Computed values

r2SCAN gives CaTiWFeCoAs₃ (space group P3m1, No. 156) a magnetization M of 0.0 μ_B/atom.
r2SCAN predicts that LiF (space group Fm3̄m, No. 225) has a magnetization M of 0.0 μ_B/atom.